We ran r2SCAN+rVV10 on a single Mo adatom on one layer of pseudomorphic Co on Cu(100) (remark: not checked against measurements; the adatom is metastable, as it's lower once it enters or rearranges the surface; the added element's arrangement is assumed) and found that its adatom migration barrier for hopping in the most favorable direction is 0.539 eV and its barrier for replacement of a surface-layer atom by the adatom (exchange process) is 0.902 eV. We ran RPBE on a single Mo adatom on Ru(0001) with Ag in a quarter of its top layer (remark: not checked against measurements; the added element's arrangement is assumed) and found that its adatom migration barrier for hopping in the most favorable direction is 2.108 eV and its barrier for replacement of a surface-layer atom by the adatom (exchange process) is 1.740 eV. When a single Ru atom adsorbed on a pseudomorphic Mo bilayer on W(110) is calculated with RPBE (remark: not checked against measurements; the added element's arrangement is assumed), the adatom migration barrier for hopping in the most favorable direction is 0.695 eV.